the aqueous cleavage of the Si-N bond of Si(NH2)2(OH)-NHSiH3 (a cluster model of silicon nitride) by OH⁻ with N(CH3)4⁺ (3 further explicit waters, etchant at 1 mol/L, its parts already together, an alternative to the lowest path found, associative path) was studied in ωB97M-V/SMD//B3LYP-D4 (remark: this method missed its lab check; ωB97M-V's Si-N barriers are far below those from measured etch rates), where its activation free energy at 25 °C (largest rise from the reactants or any earlier minimum) equals 59.7 kJ/mol.
Si–Sn bond cleavage in SiF3-SnH3 (a cluster model of SiGeSn) by HF in aqueous solution (associative alternative to the lowest reaction path identified, at 1 M etchant with 3 more explicit waters) was studied in LC-ωPBE-D3(BJ)/SMD//B3LYP-D4 (remark: this method missed its lab check), where its activation free energy at 25 °C (largest rise from the reactants or any earlier minimum) equals 83.6 kJ/mol.
Within r²SCAN-D4/SMD//B3LYP-D4, the aqueous cleavage of the Si-O bond of Si(OSiH3)F2-OSiH3 (a cluster model of SiO2) by water (3 further explicit waters, in pure water, associative path) (remark: this method missed its lab check) is found to have an activation free energy at 25 °C (largest rise from the reactants or any earlier minimum) of 41.7 kJ/mol and a log10 of the Eyring rate constant per bond (s⁻¹) in pure water at 25 °C of 5.5.
Ge–Si bond cleavage in GeH(SiH3)F-SiH3 (a cluster model of SiGe) by HF in aqueous solution (3 additional explicit water molecules, 1 M etchant, direct pathway without an adduct, not the lowest path found) was studied in r²SCAN-D4/SMD//B3LYP-D4 (remark: this method missed its lab check; ωB97M-V's barriers for Ge and SiGe are far above those from measured etch rates), where its activation free energy at 25 °C (largest rise from the reactants or any earlier minimum) equals 148.4 kJ/mol.
the aqueous cleavage of the Ge-H bond of GeH(GeH3)2-H (a cluster model of germanium) by acid hydrolysis with H3O⁺ (3 extra explicit H2O, [etchant] = 1 M, direct route, no adduct) was studied in ωB97M-V/C-PCM//B3LYP-D4 (remark: this method missed its lab check; ωB97M-V's barriers for Ge and SiGe are far above those from measured etch rates), where its activation free energy at 25 °C (largest rise from the reactants or any earlier minimum) equals 148.2 kJ/mol and its log10 of the Eyring rate constant per bond (s⁻¹) at 25 °C and 1 M etchant equals -13.2.
Within PBE0-D3(BJ)/SMD//B3LYP-D4, the oxidation of the Si-Si bond in the silicon cluster model Si(SiH3)2F-SiH3 by H2O2 in aqueous solution (3 extra explicit H2O, [etchant] = 1 M, multistep oxidation pathway) (remark: this method missed its lab check) is found to have an activation free energy at 25 °C (largest rise from the reactants or any earlier minimum) of 64.4 kJ/mol and a log10 of the Eyring rate constant per bond (s⁻¹) at 25 °C and 1 M etchant of 1.5.
the aqueous cleavage of the In-O bond of In(OH)2(H2O)-OZn(OH)(H2O)2 (a cluster model of an oxide of In, Ga, Zn or Sn, such as IGZO or ITO) by HF (3 further explicit waters, etchant at 1 mol/L, a path on which the metal first binds the new group) was studied in LC-ωPBE-D3(BJ)/SMD//B3LYP-D4 (remark: this method missed its lab check; the metal has fewer neighbors than in many solids, so may react far more easily than its film; the metal may hold too few waters; ωB97M-V's barriers on metals are below measured ones; forms with a further bridge, which can be much lower, were left out), where its activation free energy at 25 °C (largest rise from the reactants or any earlier minimum) equals 36.9 kJ/mol and its log10 of the Eyring rate constant per bond (s⁻¹) at 25 °C and 1 M etchant equals 6.3.
Within LC-ωPBE-D3(BJ)/SMD//B3LYP-D4, the Si-O bond-breaking step in wet etching of Al silicate by aqueous HF2⁻ (cluster model Si(OH)3-OAl(OH)2(H2O)) (3 additional explicit water molecules, 1 M etchant, associative mechanism) (remark: this method missed its lab check; the metal has fewer neighbors than in many solids, so may react far more easily than its film; the metal may hold too few waters; forms with a further bridge, which can be much lower, were left out) is found to have an activation free energy at 25 °C (largest rise from the reactants or any earlier minimum) of 53.4 kJ/mol and a log10 of the Eyring rate constant per bond (s⁻¹) at 25 °C and 1 M etchant of 3.4.